{"formula": "Si(110), with one H on each top Si atom, then modified (H replaced by F: 9.6 per nm²)", "case": "recoil ejection of SiF from the surface, kick along the outward normal to the group SiF as a whole, which has 3 Si-Si bonds to the surface and whose Si lies 1.34 Å below the highest atom, 1.25 nm² cell at 0 K, one trajectory after a recoil of 8.71 eV", "xc": "r²SCAN molecular dynamics", "attractive force drawing SiF back to the surface after 8.89 fs [eV/Å]": 2.98, "attractive force drawing SiF back to the surface after 18.4 fs [eV/Å]": 3.85, "attractive force drawing SiF back to the surface after 29.08 fs [eV/Å]": 3.26, "attractive force drawing SiF back to the surface after 42.29 fs [eV/Å]": 2.34, "attractive force drawing SiF back to the surface after 58.42 fs [eV/Å]": 2.07, "attractive force drawing SiF back to the surface after 80.29 fs [eV/Å]": 0.89}